First-principles data

[HSE06] Au4Cu (space group I4/mmm, No. 139) (remark: doubtful: it includes the strain energy of another functional's geometry): formation energy = 0.0 eV/atom
[HSE06] V2FePt6 (space group P-62m), (10-10) surface, 6.4 Å film (remark: not the ground state): density of states within about 0.2 eV of the Fermi level = 0.432 states/eV per atom, spin polarisation near the Fermi level = 0.13 %, largest spin moment on one atom = 3.678 μB
[r2SCAN+SOC] HfTa5C6 (space group P-3m1, No. 164), neutral vacant C site (Va_{C}) (site 2 of 3), 48-site supercell: density of states within about 0.4 eV of the Fermi level = 0.292 states/eV per atom
[PBEsol] Ba2P7I (space group P21/m, No. 11), neutral vacant P site (Va_{P}) (site 5 of 5), 40-atom host supercell, chemical potentials taken from the elemental phases: formation energy = 2.2 eV
[PBEsol] Ba2NiAuAs2 (space group P-6m2, No. 187), neutral vacant As site (Va_{As}) (next to 3 Ni), 24-site supercell: density of states within about 0.4 eV of the Fermi level = 0.502 states/eV per atom, spin polarisation near the Fermi level = -2.15 %, net spin moment of the cell = 0.213 μB, largest spin moment on one atom = 0.062 μB
[rVV10] SnGe3S2Se2 (space group Cm, No. 8), neutral Li at an interstitial site (Li_{i}), 32-site supercell: calculated widest gap near the Fermi level = 0.880 eV, calculated gap between filled and empty levels = 0.000 eV
[HSE06+D3] Sn2PtS6 (space group R-3, No. 148), 2D sheet, 2 monolayers: mean distance to the nearest neighbour = 2.413 Å, height between the outermost atoms = 8.694 Å, mean spacing of the layers = 5.940 Å
[r2SCAN] Mg2AuGa2 (space group C2/m), Al substituting for Mg (9-fold site), 1 in 12: lattice constant a = 9.792 Å, lattice constant b = 3.611 Å, lattice constant c = 11.19 Å, mean distance from the doped site to its 9 nearest neighbours = 2.927 Å, change in volume per atom = -0.551 %
[HSE06] WPt3 (space group Pmmn, No. 59): calculated band gap = 0.0 eV
[SG4] Mo2CoNi2Si4 (10-10) surface (space group P-3m1, No. 164), 13.0 Å thin film: work function = 4.6 eV
[rMS-RPBEl] Ta3Re3S11Cl (space group P1, No. 1), middle pair: density of states within about 0.4 eV of the Fermi level = 0.272 states/eV per atom
[HSE06] MgZn6O7 (space group Imm2, No. 44): calculated widest gap near the Fermi level = 2.660 eV, calculated gap between filled and empty levels = 2.660 eV
[r2SCAN+rVV10+SOC] BaCd2 (space group Imma), (110) surface, 4.4 Å film: surface energy = 0.7 J/m2
[PBEsol] Co4NiIn5 (space group P4/mmm): bulk modulus = 146 GPa
[EV93] Al2GeS (space group I-42d, No. 122): electron effective mass = 0.36 m_e
[LDA] Ca2MnSbO6 (space group P21/m) (remark: not the ground state): largest spin moment on one atom = 3.797 μB
[M08-HX] ordered PbSe0.75Te0.25 (space group Cmmm, No. 65): calculated widest gap near the Fermi level = 3.051 eV, calculated gap between filled and empty levels = 3.051 eV
[PBEsol] Ti5Ta5Si6 (space group Amm2), neutral Ti-on-Ta antisite (next to 5 Si, 6 Ta and 4 Ti), 32-atom cell, from the pure elements: formation energy = -0.2 eV
[MACE-MPA-0 (machine-learned potential)] SrCuSi3 (space group I4mm, No. 107), neutral vacant Sr site (Va_{Sr}), 25-atom host supercell, chemical potentials taken from the elemental phases: formation energy = 2.6 eV
[HSE06+D3(BJ)] Sn3TeSe8 (space group R-3m, No. 166), 2D sheet, 1-layer: calculated smallest direct gap = 1.553 eV
[PET-OMat-S (machine-learned potential)] Hf3Ta2Ga3 (space group P-31m, No. 162), neutral antisite Ta on the Ga sublattice (Ta_{Ga}), 48-atom host supercell, chemical potentials taken from the elemental phases: formation energy = 1.7 eV
[PET-OMAD-S (machine-learned potential)] Pt3Cu4 (space group C2/m, No. 12): bulk modulus = 191 GPa
[LDA] ScAlGe (space group P4/nmm, No. 129) (remark: doubtful: it includes the strain energy of another functional's geometry): formation energy = -0.6 eV/atom
[PBEsol] Ba3SrPt (space group R-3m, No. 166), substitutional Eu on the Sr site (Eu_{Sr}), substitution level 1/7 (remark: doubtful): density of states within about 0.4 eV of the Fermi level = 0.854 states/eV per atom
[HSE06] CaPd2Au4 (101) surface (space group I4/mmm, No. 139), 4.2 Å thin film (remark: doubtful: it includes the strain energy of another functional's geometry): surface energy = 1.1 J/m2
[r2SCAN] Hg4Zn2Se3Te3 (space group P3m1), Cu substituting for Zn (next to 4 Se), 1 in 6: lattice constant a = 4.379 Å, lattice constant c = 21.61 Å, mean distance from the doped site to its 4 nearest neighbours = 2.534 Å, change in volume per atom = -0.850 %
[HSE06] FrZnAs (11-20) surface (space group P-6m2, No. 187), 6.4 Å thin film: calculated smallest direct gap = 1.548 eV
[PBEsol] In4AlGa3N2As6 (space group Cm, No. 8): formation energy = -0.2 eV/atom
[r2SCAN] In4Al2B2Sb7As (space group Imm2, No. 44): formation energy = 0.1 eV/atom
[vdW-DF2] FePt (100) surface (space group C2/m, No. 12), 17.3 Å thin film: magnetic moment = 1.6 μB/atom
[r2SCAN+rVV10] K3YCl6 (space group R-3, No. 148), neutral Ne at an interstitial site (Ne_{i}), 30-atom host supercell, chemical potentials taken from the elemental phases (remark: doubtful: it includes the strain energy of another functional's geometry): formation energy = 0.1 eV
[optB88-vdW] Pd3S (space group Cmcm, No. 63): density of states within about 0.4 eV of the Fermi level = 0.571 states/eV per atom